DFT results

1. rhombohedral HfSrO3 in R-3, No. 148, neutral Li at an interstitial site (Li_i), 30 atoms per supercell: mBJ calculated widest DOS gap near the Fermi level E_F 4.641 eV, calculated occupied-unoccupied gap 0.000 eV; vs measured: undoped HfSrO3 (cubic perovskite, Pm-3m): band gap = 6.1 eV
2. Sr8AsP5 in I-4, neutral Sr vacancy (site 2 of 2), 28-atom cell: r²SCAN mean radial displacement of the defect's first coordination shell (positive outward) -0.042 Å, greatest distance moved by any host atom 0.594 Å
3. CdHgZn2Te4 in P-4m2, Se substituting for Te (next to 2 Hg and 2 Zn), 25% Se: HSE calculated widest DOS gap near the Fermi level E_F 1.150 eV, calculated occupied-unoccupied gap 1.150 eV
4. monoclinic ordered Cd0.8Zn0.2Te in Cm, No. 8: GGA-PBEsol hole effective mass m_h* harmonically averaged over directions 0.159 m_e, Hill shear modulus 15.61 GPa, aggregate Young's modulus Y (VRH) 41.75 GPa, ν (Hill average) 0.337, longitudinal wave velocity of the polycrystalline aggregate 3.302 km/s
5. rhombohedral AlV3Zr2 in R-3m, No. 166, substitutional Si impurity at the Al site (Si_Al), site fraction 1/4: r²SCAN unit cell dimension a 5.081 Å, c 13.45 Å, average distance from the impurity site to the 12 nearest atoms 2.796 Å, change in average atomic volume -1.063 %
6. stannite CdAg2GeSe4: HSE formation energy from the elements -0.41 eV atom⁻¹
7. CeSn in P63/mmc, (10-10) surface, 7.5 Å film: HSE (remark: doubtful: it includes the strain energy of another functional's geometry) E_surf 0.63 J/m²
8. cubic AlNiFeTi in F-43m, No. 216: LDA DOS near E_F (about ±0.4 eV) 0.772 states/eV per atom, maximum atom-resolved spin moment 0.000 μB
9. orthorhombic Pd6CrMg in Pmmm, No. 47, substitutional vanadium impurity at the Cr site, site fraction 1/4: BEEF-vdW DOS near E_F (about ±0.4 eV) 0.960 states/eV per atom, spin polarisation of the electronic states near the Fermi level 2.54 %, maximum atom-resolved spin moment 3.172 μB
10. monoclinic Mo3S2Se4 in Cm, No. 8: PET-MAD-S 1.6 (machine-learned potential) (remark: doubtful: it includes the strain energy of another functional's geometry) formation energy from the elements -0.82 eV atom⁻¹
11. CaPd2InGa in P4/nmm, (100) surface, 4.3 Å film: HSEsol (remark: doubtful: it includes the strain energy of another functional's geometry) E_surf 1.02 J/m²
12. monoclinic Al5Co2Rh2Ru in Cm, No. 8, (010)-oriented surface, thickness t = 4.1 Å: r²SCAN E_vac − E_F 4.68 eV
13. tetragonal GaNiPdMn in I-4m2, No. 119: r2SCAN+rVV10 formation energy from the elements -0.47 eV atom⁻¹
14. rhombohedral Ga3InP2As2 in R3m, No. 160, substitutional N impurity at the P site (N_P) (next to 3 Ga and 1 In), site fraction 1/8: r²SCAN unit cell dimension a 3.961 Å, c 39.16 Å, average distance from the impurity site to the 4 nearest atoms 2.158 Å, change in average atomic volume -2.838 %
15. hexagonal Ba3Sb2P in P-62m, No. 189, substitutional Sn impurity at the Sb site (Sn_Sb), 25% Sn doping: GGA-PBEsol (remark: doubtful: the moment doesn't fit the electron count, so bands are partly filled on this k-mesh) net spin magnetisation per cell 0.888 μB, maximum atom-resolved spin moment 0.187 μB
16. cubic AgTeF6 in Fm-3m, No. 225, neutral Ag vacancy defect (Vac_Ag), 32 atoms per supercell: GGA-PBEsol DOS near E_F (about ±0.4 eV) 0.176 states/eV per atom